Simulation summary

Calculations on an O atom (bonded to C and Al, and to Al of the surface) of intact adsorbed AlMe2(OiPr) on clean Al(111) (at a coverage of 0.91/nm²) with r2SCAN on r2SCAN+rVV10 geometries yield a ground-state q_Bader(O) of -1.49 e, a Q_Bader of O (final state, incl. core-hole charge) of -0.89 e and a Bader electrons gained by the adsorbate upon core-hole creation (overestimates the charge transfer) of 0.59.
Calculations on a surface O atom (bonded to Si, and to Sb of the adsorbate; 0.3 Å below the adsorbate-free surface's top heavy atom) beside the adsorbed product of the step O-SbCl2* + H → O-SbCl* + HCl (earlier: SbCl3 binds at O-H and loses Cl as HCl) on α-cristobalite SiO2(101) with 4.9 single silanols per nm² (coverage 0.61 per nm²) with r2SCAN on r2SCAN+rVV10 geometries (remark: the product may have lower forms) yield a ground-state q_Bader(O) of -1.47 e.
With r2SCAN, we obtain for the Zn_Al-F_O complex in α-alumina (R-3c) (in the q = -2 charge state) a net Bader charge of one oxygen atom located 3.6 Å from the centre of the defect of -1.65 e.
With r2SCAN, we obtain for Mg on Sc's site next to N on O's site in cubic Sc2O3 (Ia-3) (charge 0, on the Sc site with 6 O at 2.08 to 2.16 Å) an O Bader charge averaged over 2 atoms located 2.2 Å from the center of the defect of -1.42 e, a net Bader charge of one oxygen atom located 2.3 Å from the centre of the defect of -1.43 e, a net Bader charge of one scandium atom located 2.3 Å from the centre of the defect of 1.98 e, a net Bader charge of one scandium atom located 2.4 Å from the centre of the defect of 2.05 e, a net Bader charge of one scandium atom located 2.5 Å from the centre of the defect of 2.05 e and a Bader charge on a single O atom at 3.0 Å from the defect centre, the lower of 2 distinct values there of -1.41 e.